Calculated properties

With r2SCAN+rVV10, we obtain for monoclinic Ba₂ZnInN (space group P2₁/m) a V/N of 29.0 Å³/atom.
Calculations on orthorhombic LiCeSn₂ (space group Cmcm) with DFT (r2SCAN) yield a density of states at the Fermi level of 0.38 per eV per atom.
Calculations on K3TiS3 (space group C2/m) with r2SCAN+rVV10 shifted to the HSE06 gap yield a calculated absorption threshold measured from the band-gap energy of 0.14 eV, a direct optical absorption onset E_onset at 10 μm⁻¹ of 3.31 eV, an optical absorption coefficient for vertical transitions at a wavelength of 589 nm of 4.5 per μm and a maximum theoretical PV efficiency for a 0.5-micrometer-thick absorber (direct absorption only) of 22.5 %.
With r2SCAN+rVV10, we obtain for triclinic C₁₇H₁₄O₆S (space group P-1) a closest C–H contact distance of 1.08 Å, a closest C–O contact distance of 1.21 Å, a minimum C–C interatomic distance of 1.36 Å and a closest O–S contact distance of 1.43 Å.
As measured, Hg (solid, R-3m) has a Young's modulus of 27.4 GPa (83 K), a Poisson's ratio of 0.364 (83 K) and a density of 14.193 g/cm³ (solid at melting point). As measured, Hg (α, rhombohedral, R-3m) has a bulk modulus of 38.2 GPa. Calculations on hexagonal quicksilver (Hg) (space group P6/mmm) with DFT (r2SCAN) yield a rigidity modulus of 2.7 GPa, a Young's modulus of 7.9 GPa, a Poisson's ratio (μ) of 0.43, a ρ_calc of 12.3 g/cm3, a bulk modulus under hydrostatic loading of 19.9 GPa and a universal anisotropy index A^U of 9.0.
With DFT (r2SCAN), we obtain for trigonal MgHgS₂ (space group P3m1) a ρ_calc of 5.54 g/cm3.
With DFT (r2SCAN), we obtain for orthorhombic Ba₂PtGa₃ (space group Fmmm) a PDOS(EF) of barium 5d orbitals per eV per atom of Ba of 0.48, a PDOS(EF) of platinum 5d orbitals per eV per atom of Pt of 0.21, a PDOS(EF) of gallium 4s orbitals per eV per atom of Ga of 0.059 and a PDOS(EF) of gallium 4p orbitals per eV per atom of Ga of 0.60.
Calculations on monoclinic Cu₂CdGeTeSe₃ (space group Cm) with r2SCAN+rVV10 yield a density of states effective mass for electrons of 0.044 m_0, an effective density of states in the conduction band at room temperature of 2.3e+17 cm⁻³, an energy separation to the next conduction band of 1.60 eV, a hole effective mass of 0.61 m_0, a mh* (DOS) of 1.0 m_0 and a VB effective density of states at room temperature of 2.6e+19 cm⁻³.
Calculations on CuRhTeO6 (space group C2/c) with r2SCAN+U yield a formation energy from the elements of -0.96 eV per atom.
With DFT (r2SCAN), we obtain for tetragonal CaScIn₂ (space group P4/mmm) a Sc NQCC (absolute value) of 8.98 MHz, a highest Sc NQR frequency of 1.92 MHz, an EFG Vzz (In) of -0.67 ×10²¹ V/m², an EFG asymmetry parameter η at the In site of 0.00, an In NQCC (absolute value) of 12.4 MHz and a highest In NQR frequency of 2.07 MHz.
Calculations on tetragonal Pd₉Zn₂In (space group P4/mmm) with DFT (r2SCAN) yield a V/N of 15.0 Å³/atom.
Calculations on rhombohedral La₂Pd₅Zn₁₂ (space group R-3m) with DFT (r2SCAN) yield a plasma frequency of 3.40 eV, a √⟨v_F²⟩ of 3.86 ×10⁵ m/s, a ρ0λ product of 18.0 ×10⁻¹⁶ Ω m², a plasma frequency along the direction where it is lowest of 3.14 eV, a maximum Drude plasma frequency of 3.87 eV and a resistivity scaling figure of merit ρλ for the best axis of 14.4 ×10⁻¹⁶ Ω m².